DFT results

Formula & Symmetry & Case & Functional & Remark & Result & measured \\
\hline
digallium trisulfide (Ga2S3) & I41md & - & r²SCAN & - & mass density 3.19 g/cm^3; energy relative to competing phases 17 meV per atom; crystal binding energy relative to isolated atoms 3.68 eV per atom & Ga2S3 (Cc): cohesive energy 3.92 eV per atom (heats of formation); Ga2S3 (α, monoclinic, Cc): density 3.74 g/cm³ \\
KGaSiTe4 & P4/nbm & - & r2SCAN+rVV10 & - & G 11 GPa; E 26 GPa & - \\
Ac4Ti3O12 & I4/mmm & (103) surface & r²SCAN & - & γ_surf 1.14 J/m^2 & - \\
As2Ca2Cd & Cmc21 & - & r²SCAN & - & G 30 GPa; E 74 GPa & - \\
Fe2Pd5Tc & I4/mmm & point defect V_Fe (q = 0), Fe-rich conditions & r²SCAN & - & formation enthalpy 1.61 eV & - \\
Bi6C14Cs2Pb & Pm & - & r2SCAN+rVV10 & - & V/N 23.2 Å³/atom & - \\
NiPrSn3 & I4mm & - & r²SCAN & - & mass density 7.74 g/cm^3; DOS at EF 0.307 per eV per atom & - \\
AlB6GdNaO18Sr4Y & P1 & - & r2SCAN0 & - & V/N 11.7 Å³/atom & - \\
BiBO3 & R-3 & - & r²SCAN & - & ΔEf -1.83 eV per atom & - \\
CdHgN8Ti9Zn2 & P3m1 & - & r²SCAN & - & average surface energy γ_avg of the Wulff particle 0.86 J/m^2; area fraction of the dominant facet family in the Wulff shape 69 %; Wulff shape flatness 4.21; elongation of the Wulff shape 1; particle sphericity from the Wulff construction 0.64; formation energy at a particle size of 5 nm -1.391 eV per atom & - \\
InGaSb2 & I-42d & - & HSE06+D3 & - & magnetization M 0.00 μ_B/atom & - \\
La5Mo2O12(01-2) surface & C2 & - & r2SCAN+U & - & anion-site hydrogen adsorption energy ΔE_ads -0.66 eV & - \\
Al4BBeC6Nb12 & P-6 & - & r²SCAN & - & magnetization M 0.00 μ_B/atom & - \\
PdIn2 & Pm-3m & - & r²SCAN & - & ΔEf -0.43 eV per atom & - \\
GeAs & C2/c & - & r²SCAN & - & G 13 GPa; E 32 GPa & - \\
AlZn2(01-11) surface & P-3m1 & - & r²SCAN & - & γ_surf 0.68 J/m^2 & - \\
AsK3O3 & P213 & - & HSE06 & - & theoretical smallest direct gap 4.90 eV; theoretical band gap including spin-orbit coupling 4.90 eV & - \\
AgBa2O6W & I4/m & - & r2SCAN+U & - & incompressibility 118 GPa & - \\
BiHf5Si5BO24 & Imm2 & - & r2SCAN+rVV10 & - & theoretical band gap Eg 1.41 eV & - \\
AlO6Tm3 & P21/c & - & r²SCAN & 4f moments left out & magnetization M 0.00 μ_B/atom & - \\
Cu2Ge3I4Te2 & P-3m1 & - & r²SCAN & - & magnetization M 0.00 μ_B/atom & - \\
Lu3Y3MoAs2 & P-62m & - & PBEsol & - & mass density 8.09 g/cm^3; energy relative to competing phases 31 meV per atom; DOS at EF 0.66 per eV per atom & - \\
B3Hf2Hg2 & P-3m1 & - & r2SCAN+rVV10 & - & V/N 13.9 Å³/atom & - \\
LaCuTe2 & Pnma & - & DD-r2SCANH with spin-orbit coupling & - & theoretical band gap Eg 1.41 eV & - \\
orthorhombic perovskite GaO3Y & - & - & r²SCAN & - & magnetization M 0.00 μ_B/atom & - \\
Mg5O28Si8Sr7 & P1 & - & MS2 & - & V/N 13.6 Å³/atom & - \\
Li4TaCu3P4 & P-43m & - & HSE06 & - & theoretical smallest direct gap 2.34 eV & - \\
Cs2F9NaO3Rb2SnW(10-11) surface & R3m & - & r²SCAN & - & γ_surf 0.32 J/m^2 & - \\
Pt3Sn2 & Cmcm & - & r²SCAN & - & G 42 GPa; E 115 GPa & - \\
AlGa2S4 & P-3m1 & - & HSE06 & - & theoretical smallest direct gap 2.60 eV; theoretical band gap including spin-orbit coupling 2.36 eV & - \\
KCrP & P4/nmm & - & r2SCAN+rVV10 & - & G 11 GPa; E 28 GPa & - \\
Ir2CuP2Cl & I4/mmm & - & r²SCAN & - & ΔEf -0.54 eV per atom & - \\